Formula  Symmetry  System  Method  Remark  Result
tetragonal Ni2B  #140  (101) slab, t_film = 8.0 Å  PBE  -  work function φ 4.8 eV
orthorhombic AlInN2  #31  -  PBE  -  ρ_calc 5.391 g/cm³; average nearest-neighbour interatomic distance 1.962 angstrom; unit-cell parameter a 3.323 angstrom; b-axis lattice constant 5.899 angstrom; unit-cell parameter c 5.337 angstrom; average nearest-neighbor distance around In (CN = 4) 2.161 angstrom
B1 ScN  -  (110) slab, t_film = 7.9 Å  PBE  -  near-Fermi-level density of states (DOS, window half-width ≈ 0.2 eV) 0.113 states/eV per atom
trigonal Ta2HfC3  #164  (10-10) slab, t_film = 11.0 Å  PBE  doubtful: it includes the strain energy of another functional's geometry  surface energy γ 3.7 J/m2
tetragonal Ti2CN  #123  (110) slab, t_film = 8.6 Å  LDA  -  near-Fermi-level density of states (DOS, window half-width ≈ 0.2 eV) 0.271 states/eV per atom
tetragonal Ga2In3As5  #119  -  LAK  -  calculated largest eigenvalue gap in the neighborhood of the Fermi level 0.372 eV; calculated HOMO-LUMO gap 0.372 eV
Cd2Zn2Se3Te  Cm  (010) surface, 6.3 Å film  PBE0@PBE  -  calculated lowest direct band-gap energy E_dir 3.351 eV
monoclinic K5Cl3Br2  #12  neutral Br vacancy, 30-atom host supercell, chemical potentials taken from the elemental phases  PET-OMat-S (machine-learned potential)  -  E_f 4.0 eV
InGaAlSb3  Imm2  (100) surface, 8.9 Å film  PBEsol  -  surface energy γ 0.5 J/m2
rhombohedral Al5Ni2  #166  (11-20) slab, t_film = 5.6 Å  revPBE  doubtful  near-Fermi-level density of states (DOS, window half-width ≈ 0.2 eV) 0.621 states/eV per atom
SnGeSb4Te8  C2/m  sheet, 2 layers  HSE06@PBE  -  calculated lowest direct band-gap energy E_dir 0.585 eV
spinel MnSc2Se4  -  neutral Se vacancy, 28-atom supercell  AM05  doubtful: the moment doesn't fit the electron count, so bands are partly filled on this k-mesh  total spin moment per cell 18.14 Bohr magnetons; highest spin magnetic moment among all atomic sites 4.335 Bohr magnetons
NbO2  C2/m  (100) surface, 6.1 Å film  r2SCAN  -  surface energy γ 1.5 J/m2
tetragonal NbTaNa2O6  #99  -  vdW-DF2  doubtful: it includes the strain energy of another functional's geometry  ΔHf -2.9 eV per atom
tetragonal TiZrC2  #123  neutral C vacancy (next to 2 Ti and 4 Zr), 32-atom supercell  LDA  -  near-Fermi-level density of states (DOS, window half-width ≈ 0.4 eV) 0.231 states/eV per atom
vacancy-ordered double perovskite PdRb2Cl6  -  (111) slab, t_film = 11.4 Å  PBEsol  -  ionization energy 6.7 eV